DFT results

- YSbS$_3$ (P2$_1$/m), conduction-band electrons: r2SCAN + spin-orbit coupling (remark: The undoped crystal's own electrons and holes change the coefficient by 10 μV/K or more up to 10¹⁸ per cm³ at 900 K, and the second set's often at heavier doping and lower temperature too. Those values hang on the gap, and on giving electrons and holes the same relaxation time. r2SCAN usually makes a gap too narrow. HSE06 gives these bands a gap of 1.36 eV) highest power factor normalised by the relaxation time at room temperature 13 ×10¹⁰ W/(m K² s), highest power factor normalised by the relaxation time at 600 K 24 ×10¹⁰ W/(m K² s), highest power factor normalised by the relaxation time at 900 K 31 ×10¹⁰ W/(m K² s)